* magnesium oxide (space group Fm-3m, No. 225), Ti_Mg-H_i pair, energetically preferred configuration in each charge state: hybrid DFT (HSE06) (remark: the supercell may bias an open shell's anisotropy; not checked against measurements) hydrostatic strain-induced shift in formation energy for charge state q = 0 at ΔV/V = -1.5% 127 meV, hydrostatic strain-induced shift in formation energy for charge state q = 0 at ΔV/V = +1.5% -122 meV, formation energy relative to the unstrained crystal at -2% biaxial strain in the (001) plane, most stable orientation, defect charge 0 189 meV, formation energy relative to the unstrained crystal at +2% biaxial strain in the (001) plane, most stable orientation, defect charge 0 -251 meV, E_form(ε = -1%) − E_form(ε = 0), uniaxial σ ∥ [110], q = 0, lowest-energy orientation 43 meV, E_form(ε = +1%) − E_form(ε = 0), uniaxial σ ∥ [110], q = 0, lowest-energy orientation -71 meV
* baddeleyite-type hafnia, Al_Hf-Cu_i pair, energetically preferred configuration in each charge state: hybrid DFT (HSE06) (remark: not checked against measurements) hydrostatic strain-induced shift in formation energy for charge state q = 0 at ΔV/V = -1.5% 17 meV, hydrostatic strain-induced shift in formation energy for charge state q = 0 at ΔV/V = +1.5% -17 meV, change in defect formation energy at -2% biaxial strain in the (001) plane for charge state 0 -182 meV, change in defect formation energy at +2% biaxial strain in the (001) plane for charge state 0 132 meV, strain-induced shift in formation energy for charge state q = 0, uniaxial stress along [100], ε = -1% -16 meV, strain-induced shift in formation energy for charge state q = 0, uniaxial stress along [100], ε = +1% 21 meV